Simulation summary

one-shot HSE06 on r2SCAN+rVV10 orbitals and geometries run on free-standing (010) slab of antipolar orthorhombic (Pbca) Hf0.5Zr0.5O2 with 6 cation layers, indices in the a, b, c = 10.0, 5.2, 5.1 Å setting, Hf/Zr alternating plane by plane, after adsorption of 2 H2O per side per 51 Å² cell (remark: not checked against measurements) finished: E − E_ref (ref.: bulk monoclinic P21/c with isolated H2O at 0 K) = 158.9 meV per cation, parent-crystal ΔE vs. bulk monoclinic (P21/c) = 54.8 meV per cation
PBEsol on r2SCAN+rVV10 geometries run on a free-standing (111) film of 5 cation layers cut from non-polar orthorhombic (Pbcn) ZrO2, indexed on a 5.0 × 5.6 × 5.2 Å cell, with 4 H2O taken up on each face per 48 Å² cell (remark: not checked against measurements; the Pbcn crystal isn't quite a minimum) finished: E − E_ref (ref.: bulk monoclinic P21/c with isolated H2O at 0 K) = 45.1 meV per cation
PBEsol on r2SCAN+rVV10 geometries run on a free-standing (011) film of 8 cation layers cut from monoclinic (P21/c) HfO2, with 2 H2O taken up on each face per 37 Å² cell (remark: not checked against measurements) finished: E − E_ref (ref.: bulk monoclinic P21/c with isolated H2O at 0 K) = 46.2 meV per cation